Calculated properties

At the rev-vdW-DF2 level, cubic Na2WTlF6 [Fm-3m] shows a density of states within about 0.2 eV of the Fermi level of 1.464 states/eV per atom.

According to PBEsol, tetragonal Pt3Sb [I4/mmm] (+1.5% [100]/[001] shear strain) has an energy relative to the unstrained cell of 0.661 meV/atom and a shear stress of 0.842 GPa.